First-principles data

second intermediate in the aqueous cleavage of the B-N bond of B(OH)2-NHBH2 (a cluster model of boron nitride) by HF, 3 further explicit waters, etchant at 1 mol/L, associative path; at this point: adduct / B3LYP-D4/C-PCM / B-N distance (bond to the leaving group): 1.771 Å / B-F distance (new bond): 1.413 Å / angle between the new bond and the bond to the leaving group: 102 degrees
transition state of the gas-phase ligand exchange Nb((CH3)3CN)(N(CH3)2)3 + BH3 → NbH((CH3)3CN)(N(CH3)2)2 + BH2N(CH3)2, reaction step 2 of 2 on the singlet potential energy surface / ωB97X-D3(BJ) / B-N distance (bond that the reaction forms): 1.41 Å / B-N Mayer bond order (bond that the reaction forms): 1.31
third intermediate in the aqueous cleavage of the B-N bond of B(OH)2-NHB(NH2)2 (a cluster model of boron nitride) by F⁻, 3 further explicit waters, etchant at 1 mol/L, associative path; at this point: adduct / B3LYP-D4/C-PCM / B-N distance (bond to the leaving group): 1.686 Å / B-F distance (new bond): 1.463 Å / angle between the new bond and the bond to the leaving group: 100 degrees
third transition state in the aqueous cleavage of the B-N bond of B(OH)2-NHB(NH2)2 (a cluster model of boron nitride) by acid hydrolysis with H3O⁺, 3 further explicit waters, etchant at 1 mol/L, associative path; at this point: B-N breaks / B3LYP-D4/C-PCM / B-N distance (bond to the leaving group): 1.913 Å / magnitude of the imaginary frequency: 189 cm-1
gas-phase ligand exchange Ru(Me-amd)2(CO)2 + BH3 → RuH(Me-amd)(CO)2 + BH2N(C(CH3)(NCH3))(CH3), Me-amd: N,N'-dimethylacetamidinate / ωB97X-D3(BJ) / B-N distance (new bond in the second product): 1.60 Å / B-N Mayer bond order (new bond in the second product): 1.62 / Hirshfeld charge on the B in the second product: 0.03 e
second TS of F⁻-induced B–N bond scission in aqueous B(OH)2-NHSiH3 (a molecular model of SiBN), 3 further explicit waters, etchant at 1 mol/L, associative path; at this point: H transfer / B3LYP-D4/C-PCM / B-N distance (bond to the leaving group): 1.587 Å / magnitude of the imaginary frequency: 900 cm-1
third transition state in the aqueous cleavage of the B-N bond of B(OH)2-NHB(NH2)2 (a cluster model of boron nitride) by OH⁻, 3 further explicit waters, etchant at 1 mol/L, associative path; at this point: B-N breaks / B3LYP-D4/C-PCM / B-N distance (bond to the leaving group): 2.028 Å / magnitude of the imaginary frequency: 262 cm-1
first transition state in the aqueous cleavage of the B-N bond of B(OH)2-NHBH2 (a cluster model of boron nitride) by HF2⁻, 3 further explicit waters, etchant at 1 mol/L, associative path; at this point: B-F forms / B3LYP-D4/C-PCM / B-N distance (bond to the leaving group): 1.487 Å / magnitude of the imaginary frequency: 218 cm-1 / B-F distance (forming bond): 1.858 Å / angle between the forming bond and the bond to the leaving group: 101 degrees
the transition state of the gas-phase ligand exchange Ru(Me-amd)2(CO)2 + BH3 → RuH(Me-amd)(CO)2 + BH2N(C(CH3)(NCH3))(CH3), singlet path, step 1 of 2; Me-amd: N,N'-dimethylacetamidinate / ωB97X-D3(BJ) / B-N distance (bond that the reaction forms): 1.62 Å / B-N Mayer bond order (bond that the reaction forms): 0.59
second transition state in the aqueous cleavage of the B-N bond of B(OH)2-NHSiH3 (a cluster model of SiBN) by acid hydrolysis with H3O⁺, 3 further explicit waters, etchant at 1 mol/L, associative path; at this point: H transfer / B3LYP-D4/C-PCM / B-N distance (bond to the leaving group): 1.632 Å / magnitude of the imaginary frequency: 441 cm-1
first transition state in the aqueous cleavage of the B-N bond of B(OH)2-NHBH2 (a cluster model of boron nitride) by H3PO4, 3 further explicit waters, etchant at 1 mol/L, associative path; at this point: B-O forms / B3LYP-D4/C-PCM / B-N distance (bond to the leaving group): 1.486 Å / magnitude of the imaginary frequency: 186 cm-1 / B-O distance (forming bond): 1.866 Å / angle between the forming bond and the bond to the leaving group: 102 degrees